[DD-r2SCAN] MgO, Na-on-Mg substitution (Na_Mg), lowest formation energy configuration for each q (remark: the supercell may bias an open shell's anisotropy; not checked against measurements): strain derivative of the formation energy in charge state 0 under tensile biaxial strain in the (001) plane = -95 meV/%, lowest slope of formation energy vs. tensile strain among defect orientations, uniaxial stress along [110], charge 0 = -45 meV/%, strain derivative of the defect formation energy for uniaxial stress along [110] (tensile strain positive), charge state 0, maximum over defect orientations = -44 meV/%